DFT results

According to rev-vdW-DF2, CoAsO<sub>4</sub> [#30] (remark: doubtful: two programs disagree under rev-vdW-DF2; without LO-TO splitting) has a top zone-centre optical mode of 707 cm-1.

According to GGA-PBEsol, MgSc<sub>4</sub>Ag<sub>2</sub>Zn [#166] has an electronic density of states near the Fermi level (within about 0.2 eV) of 1.045 states/eV per atom, a Hill shear modulus of 31.52 GPa, a Young's modulus (Voigt–Reuss–Hill average) of 83.30 GPa, a second-order elastic constant C<sub>11</sub> of 131.8 GPa, a second-order elastic constant C<sub>12</sub> of 58.97 GPa and a second-order elastic constant C<sub>13</sub> of 42.90 GPa.

According to HSE06 hybrid DFT, CsK<sub>3</sub>S<sub>2</sub> [#115] has an electron band mass of 0.37 mₑ.

At the r2SCAN meta-GGA level, gamma-TiCu ([001]–[100] shear strain: +1.5%) shows an electronic density of states near the Fermi level (within about 0.2 eV) of 0.581 states/eV per atom, a Fermi velocity averaged over the Fermi surface of 3.863 10⁵ m/s, a strain energy of 0.848 meV atom⁻¹ and a τ of 1.307 GPa.